First-principles data

We ran HSE06@PBE on KNbO2S in P4mm and found that its computed band gap is 3.08 eV. When unstrained AlSb (F-43m) is measured, the band gap is 1.58 eV (indirect). When wurtzite AlSb (+0.8% biaxial strain in the (0001) plane) is calculated with HSE06@PBE, the computed band gap is 1.47 eV. Measurements on Fe3C (Pnma) find a band gap of 0 eV (a metal, no gap). When cementite (Fe3C) in Pnma is calculated with rSCAN, the computed band gap is 0.00 eV. We ran WC on CaF2-type NiSi2 (+3% biaxial strain in the (001) plane, other dimensions held) and found that its computed band gap is 0.00 eV.